DFT results

ωB97X-D3(BJ) gives gaseous InMe2F⁺ (doublet, cation of: fluorodimethylindium) a maximum Hirshfeld α − β electron population of any one Me ligand of 0.73 and a spin population (Hirshfeld) of the fluorine atom of 0.04.
r2SCAN+rVV10 predicts that wz-GaN with Sc on 25% of all cation sites, added plane by plane to adjacent (0001) layers (relaxed lattice, Ga36Sc12N48 simulation cell) (remark: not checked against measurements) has a static dielectric constant perpendicular to c at fixed strain of 10.73 and a static dielectric constant along c at fixed strain of 11.38.
r2SCAN-D4//PBE0-D3(BJ) gives the gas-phase reaction As(OMe)3 + H2O → As(OH)(OMe)2 + MeOH (remark: not checked against measurements) a heat of reaction at 298 K (ΔH, negative if exothermic) of 0.0 kJ mol⁻¹.
LAK with a full core hole on r2SCAN geometries gives an O atom (neighbours Ga at 1.88 Å (which has 4 O), Ga at 1.91 Å (4 O), Ga at 2.10 Å (5 O), Zn at 2.13 Å (5 O)) in amorphous InGaZnO_x (In/Ga/Zn molar ratio 1/3/2) (pristine, quenched model 4, 1 eV broadening, energies calibrated against the measured ZnO peak) (remark: not checked against measurements; a learned potential made the glass) an O K-edge absorption cross section at the 1st of 2 peaks of 1.15 Mb and a σ_peak (O K-edge, 2nd of 2 peaks) of 1.08 Mb.
GGA-PBEsol gives the band of the Si-H stretch of SiH bonded to three Si (one mode per cell) at the reacting site before the step SiH2Cl2(g) → SiHCl2* + H* (at two bonded surface atoms (bare Ge and bare Ge)) on otherwise hydrogen-covered silicon (110) face (1.3 nm² surface cell) (remark: not checked against measurements) an infrared intensity I_⊥ (per cell, field perpendicular to the surface plane) of 9.7 km/mol.
GGA-PBEsol predicts that (Zn, La) co-substituted perovskite SrTiO3 (1 Zn on Ti sites and 2 La on Sr sites per 8 formula units) (lowest-energy configuration found, zero stress, space group P1, pseudocubic axes a ≤ b ≤ c, single-domain response at 0 K and constant strain) (remark: the same calculation in r2SCAN+rVV10 missed its lab check; seems to include a switch that may be irreversible; the cell is polar, so this may be a frozen ferroelectric's response; omits the quantum motion that keeps real SrTiO3 non-polar) has a large-signal ε_r (E ∥ b, ±1 MV/cm) of 182, an induced polarization along b at 1 MV/cm (stiffer sense) of 8.36 μC/cm2, an energy storage density at 1 MV/cm along b, in the stiffer direction of 3.69 J/cm³, an induced polarization along b at 1 MV/cm for the field polarity with the larger response of 23.71 μC/cm2 and a stored energy density U under an electric field of 1 MV/cm in the more polarizable sense along b of 9.77 J/cm³.
r2SCAN + T-matrix and Boltzmann transport gives Ru on Si's site in 3C-SiC (F-43m) (neutral, 1e20 defects/cm³) (remark: this method missed its lab check; may not be converged in the phonon mesh) a κ_ph at 300 K for a 20 nm phonon-boundary scattering length of 30.8 W/(m K), a κ_ph at 300 K for a 100 nm phonon-boundary scattering length of 68.7 W/(m K) and a κ_ph at 300 K for a 1000 nm phonon-boundary scattering length of 112 W/(m K).
a mean-field microkinetic model on r2SCAN+rVV10//rev-vdW-DF2 (worse than guessing on published processes) predicts that thermal ALD of Rh on Rh(211) using CpRh(butadiene) followed by N2H4 (doses: 10 Pa for 2 s then 100 Pa for 10 s, with 5 s purges) (remark: this model missed its lab check; every site acts as a step edge in the model; the precursor already loosens a ligand as it lands; the model has no sink for the precursor's carbon, so any that stays limits growth; no sign that the precursor is stable; the slab's lower magnetic state isn't used) has an upper temperature limit of the ALD window (scanned from 50 to 400 °C) of 400 °C.